Calculated properties

ZrGe2O6 in P42/mnm
functional: r2SCAN
r2SCAN-BTE phonon thermal conductivity at room temperature, maximised over all directions: 10.80 W m-1 K-1

ThAuSi in P-6m2, No. 187
functional: r2SCAN
mass density: 11.36 g/cc
E_hull (compound itself excluded from the hull): -27 meV/atom
cohesive energy per atom: 5.51 eV/atom
density of states at the Fermi level: 0.76 per eV per atom

LiLuTeS in P3m1
functional: r2SCAN
r2SCAN-BTE phonon thermal conductivity at room temperature, maximised over all directions: 11.73 W m-1 K-1

ScTiN₂ in R-3m, No. 166
functional: phonons alone in r²SCAN, at 300 K
r2SCAN electron mean free path at room temperature, including any spin-orbit correction: 6.8 nm
phonon-limited electrical resistivity at room temperature: 15.26 μΩ cm

spinel MgRh₂O₄
functional: r2SCAN
κ_ph,a (300 K, r2SCAN BTE): 55.91 W m-1 K-1
component of the lattice thermal conductivity tensor along b at room temperature (DFT-r2SCAN, BTE): 55.91 W m-1 K-1
κ_L along c at room temperature (r2SCAN-BTE): 55.91 W m-1 K-1
phonon mean free path at 50% cumulative lattice thermal conductivity at room temperature (BTE, r2SCAN): 205.2 nm
isotopically pure average lattice thermal conductivity at room temperature (r2SCAN, BTE): 56.20 W m-1 K-1
four-phonon scattering fraction for heat-carrying modes at room temperature from the Boltzmann transport equation with r2SCAN: 2.7 %

SrCaLaBiO6 in P21
functional: r²SCAN+rVV10
K_0: 123 GPa

SrIrBe in P4/nmm, No. 129
functional: vdW-DF3-opt2
average volume per atom: 24 A^3/atom

ScSbS₃ in Pnma, No. 62
functional: r2SCAN
average volume per atom: 24 A^3/atom